Within HSE06 hybrid DFT, FeTlLiBr4 (space group I-4, no. 82) is found to have a calculated band gap of 3.58 eV.

Within r2SCAN meta-GGA, Zr4InGe7 (space group I-4m2) is found to have a reflectance (450 nm) of 57 %, a reflectance (550 nm) of 57 %, a reflectance (633 nm) of 56 % and a reflectance (650 nm) of 56 %.